DFT results

## pre-reaction complex of the gas-phase ligand exchange TaHBr₄ + AlH₃ → TaH₂Br₃ + AlH₂Br, calculated as a singlet
ωB97X-D3(BJ) results
Ta–Br separation for the bond that undergoes scission in the reaction: 2.45 angstrom
Mayer bond order of the reaction's scissile Ta–Br bond: 1.22
Al–H separation for the bond that undergoes scission in the reaction: 1.72 angstrom
Mayer bond order of the reaction's scissile Al–H bond: 0.41
Ta–H distance (bond formed in the reaction): 1.89 angstrom
Mayer bond order for the tantalum–hydrogen bond established in the course of the reaction: 0.49